With r2SCAN+rVV10, we obtain for (NH4)2Mg3(SO4)3(OH)2·2H2O in Cmc2_1, No. 36 a magnetic moment per atom of 0.00 Bohr magnetons per atom.
With r2SCAN+rVV10, we obtain for Hg1 In4 Te3 in P-3m1, No. 164 an E_form of -0.22 eV/atom.
With the study of adsorption in HSE06 (starting from r2SCAN's structures), we obtain for a (001)-oriented surface of Hf1 Sb1 Sc1 in P4/nmm, No. 129 a ΔE_H* (HSE06) of -0.092 eV.
With DFT-r2SCAN, we obtain for Cu7 Ni3 in C2/m, No. 12 a cell volume per atom of 11.1 A^3/atom.
Calculations on Ag2SiP2 in I-42d with DFT-HSE06 yield a calculated energy gap of 0.80 eV.
With r2SCAN+U, we obtain for B2 Mg1 Mn1 O5 in P-1, No. 2 a maximum on-site magnetic moment of 4.14 μB, a magnetisation μ_0M of 0.00 T and an energy by which FM order is favored over the best competing order of -14 meV per magnetic atom.
With DFT-r2SCAN, we obtain for a (2-1-16)-oriented surface of N1 O1 Zr6 in R-3, No. 148 a surface energy σ of 1.97 J/m2.
With DFT-HSE06, we obtain for K4 Mo1 Na4 O24 W7 in P4mm, No. 99 a calculated energy gap of 0.00 eV.
With r2SCAN+rVV10, we obtain for a (110)-oriented surface of magnesium polonide (MgPo) in F-43m, No. 216 an electron affinity at the semilocal level of 3.91 eV and a depth of the valence band maximum below the vacuum level in semilocal DFT of 5.66 eV.
Calculations on Cd2 Mg1 Se3 in Imm2, No. 44 with DFT-HSE06 yield a calculated lowest direct bandgap of 2.12 eV and a calculated E_gap with SO coupling of 2.00 eV.
With r2SCAN+rVV10, we obtain for Sc2 Sn1 Te4 in Pnma, No. 62 a bulk elastic modulus of 43 GPa.
With DFT-r2SCAN, we obtain for SrLaMgTaO6 in P21 an elastic shear modulus of 84 GPa and a Young's modulus of 212 GPa.
With DFT-r2SCAN, we obtain for Mo1 Nb2 O8 in P1, No. 1 a bulk elastic modulus of 140 GPa.
Calculations on the (102) surface of V20BeSi4C7 in Cmm2 with DFT-r2SCAN yield a surface energy σ of 2.98 J/m2.
With DFT-r2SCAN, we obtain for a (01-18)-oriented surface of C3 Hg2 Ti5 in R-3m, No. 166 a vacuum work function of 3.55 eV.
With DFT-r2SCAN, we obtain for C14 Laves phase TaV2 an E_form of -0.14 eV/atom.